Task: estimate the PBEsol0 result for wurtzite AlN.
Answer: calculated VBM–CBM gap 6.07 eV
In the lab, AlN (P63mc) shows a band gap of 6.0 eV (hexagonal).

Task: estimate the PBE result for monoclinic Ge2Bi2Te5 [Cm, No. 8] (biaxial ε_∥ = +1.6%, (001) plane).
Answer: lattice constant a 14.05 Å, b-axis lattice constant 6.296 Å, c 9.835 Å, density ρ 6.442 g/cm³, average distance from each atom to its closest neighbor 2.876 Å and shortest bond length from Ge to its first coordination sphere 2.744 Å
Experimentally, unstrained Ge2Bi2Te5 (trigonal, P-3m1) has a density of 7.244 g/cm³ (from X-ray cell).

Task: estimate the SCAN result for rhombohedral InGaAl2O6 (indium gallium aluminum oxide) [R3, No. 146] (biaxial ε_∥ = -3.6%, (0001) plane).
Answer: average electron effective mass 0.35 m_e

Q: What does PBE give for Sr3Zr3In2N2 [P-4m2] (+2.4% biaxial strain in the (001) plane)?
A: The electronic density of states near the Fermi level (within about 0.2 eV) is 0.649 states/eV per atom.

Task: estimate the HSE06@PBE result for LaTaN2O [Fmmm] (+1% uniaxial strain along [010]).
Answer: calculated VBM–CBM gap 1.78 eV
When unstrained LaTaN2O (perovskite) is measured, the optical gap is 2.0 eV (powder, from absorption onset wavelength, diffuse reflectance).

Task: estimate the PBEsol result for Cd8S7Se [P3m1].
Answer: mean atomic volume 25.2 A^3/atom

Task: estimate the r2SCAN result for orthorhombic SnGe4Si [Imm2, No. 44] (biaxial ε_∥ = +1%, (001) plane).
Answer: calculated direct gap E_g,dir 0.163 eV

Q: What does PBEsol give for trigonal Hf2TaC3 (hafnium tantalum carbide) [P-3m1, No. 164] (in the Hf2ZrC3 lattice)?
A: The electronic density of states near the Fermi level (within about 0.2 eV) is 0.240 states/eV per atom.

Task: estimate the optB88-vdW result for cubic Co-Ni-Al compound CoNiAl2 [Fm-3m, No. 225] (remark: without LO-TO splitting).
Answer: maximum zone-center phonon frequency (no LO-TO splitting) 337 cm⁻¹

Q: What does PBEsol give for orthorhombic Nb2ZrMoO8 (niobium zirconium molybdenum oxide) [Pmm2, No. 25]?
A: The electronic density of states near the Fermi level (within about 0.4 eV) is 0.827 states/eV per atom.

Task: estimate the PBEsol result for monoclinic GeSiCSn [Cm, No. 8].
Answer: mean atomic volume 18.0 A^3/atom

Task: estimate the r2SCAN result for orthorhombic RuCo4Si10 (ruthenium cobalt silicide) [Immm, No. 71] (under biaxial strain of +1.5% in the (001) plane, other dimensions fixed).
Answer: calculated VBM–CBM gap 0.00 eV